When P2_1/c ZrO2(11-1) covered by Pa-3 PdSb2(100) is calculated with r2SCAN+rVV10 with HSE06 band edges (remark: this method failed a lab check: a barrier's change between two metals on one substrate), the ΦBn is 1.70 eV and the ΦBp is 3.50 eV.

When As_Si at the TiN(111)/4H-SiC(0001) interface (3.05×10¹⁴/cm²) is calculated with DFT-HSE06 (remark: the cell has a built-in field; a lone dopant may differ; an idealized interface; the same calculation in r2SCAN failed its lab check on Si and Ge), the electron barrier height is 0.36 eV and the hole Schottky barrier height is 2.77 eV.